Task: estimate the HSE result for the N_Ge-Ga_Ge complex in diamond-cubic germanium (No. 227) (at the measured lattice, charge -1, spin 1/2, about C3v symmetry, nucleus: Ge with 1 N at 2.08 Å and 3 Ge at 2.50 Å, with the most spin, mean of 3 alike) (remark: the cell is far too small for this state; sensitive to the k-mesh; the isotropic part lacks core polarization).
Answer: ⁷³Ge A-tensor principal component with the smallest absolute value -67.4 MHz, germanium-73 hyperfine tensor eigenvalue with the middle absolute value -67.5 MHz and principal component of A(⁷³Ge) with the largest absolute value -74.3 MHz